| Formula | Space group | Case | measured | Functional | Remark | Result |
|---|---|---|---|---|---|---|
| GeTiO3 | I4/m | - | - | SevenNet-0 (machine-learned potential) | doubtful: it relaxed to a cell whose proportions differ from the given one's by over 8% | lowest zone-center optical phonon frequency (negative if imaginary) -37.21 cm-1 |
| Pd4Au4Ge | I4/mmm | - | - | r2SCAN+SOC | - | electronic density of states near the Fermi level (within about 0.2 eV) 0.380 states/eV per atom |
| Cu2BeGeS4 | Fmm2 | - | - | HSE06 | - | median optical transition energy 7.163 eV; relative energy E_rel (reference: I-4 ordering) 32.82 meV atom⁻¹ |
| NbScCa2O6 | Fm-3m | cell parameters taken from Sr2ScNbO6 | - | WC | - | calculated band gap 2.65 eV |
| ReLiO4 | I4_1cd | - | ReLiO4 (phase not stated): formation enthalpy -253.4 kcal/mol (298 K) | MACE-MPA-0+D3(BJ) (machine-learned potential) | - | E_f -2.03 eV/atom |
| ordered Ba2.5Sr0.5LaSn4 | I4/mmm | - | - | HSE06 | - | calculated band gap 0.00 eV |
| Cr2LuYO8 | I-4m2 | in the ferromagnetic phase | - | r2SCAN | - | lattice parameter a 7.079 angstrom; c lattice constant 6.225 angstrom; mass per unit volume 5.278 g cm⁻³; average distance from each atom to its closest neighbor 1.801 angstrom |
| ordered Sr0.5Ca0.5PbTe2 | Imma | - | - | HSE06 | - | E_f -1.15 eV/atom |
| ScRbS2 | P6_3/mmc | cell parameters taken from CsScS2 | - | DD-PBE0 | - | calculated band gap 3.19 eV |
| SnPb4S2Se3 | R-3m | - | - | BEEF-vdW | doubtful: it includes the strain energy of another functional's geometry | E_f -0.57 eV/atom |
| YOI | R-3m | (0001)-plane biaxial strain: +2.4%, cell clamped out of plane | - | r2SCAN+D3(BJ) | - | electron band mass 1.27 m_e |
| Sn2Zn2SeTe3 | P3m1 | - | - | r2SCAN+rVV10 | - | electron band mass 0.48 m_e |